{"formula": "C24H34O2S2", "sg": "P-1", "xc": "r2SCAN+rVV10 shifted to the HSE06 gap", "refractive index at 589 nm (at 47° from a)": 1.59, "refractive index at 589 nm (at 40° from c)": 1.82, "refractive index at 589 nm (at 33° from b)": 1.94}
{"formula": "Y6MoO12", "sg": "R-3", "xc": "r2SCAN shifted to the HSE06 gap", "refractive index at 589 nm (across c)": 2.16, "refractive index at 589 nm (along c)": 2.12}
{"formula": "rhodium orthovanadate (RhVO4)", "sg": "I4_1md", "xc": "r2SCAN shifted to the HSE06 gap", "refractive index at 589 nm (across c)": 4.75, "refractive index at 589 nm (along c)": 5.49}
{"formula": "SmCoH6", "sg": "R-3m", "xc": "r2SCAN shifted to the HSE06 gap", "refractive index at 589 nm (across c)": 2.54, "refractive index at 589 nm (along c)": 2.62}